First-principles data

We ran SG4 on Sn(Ga) (site 2 of 2) in Ga₃Al₂B₃P₈ (#16) (on 1 of 6 sublattice sites) and found that its substitution energy is 1.54 eV.